First-principles data

ordered Ge0.75Si0.25 (space group No. 25), (010) face, H-passivated thin film, t = 19.5 Å by HSE12s => conduction band minimum below the vacuum level 3.59 eV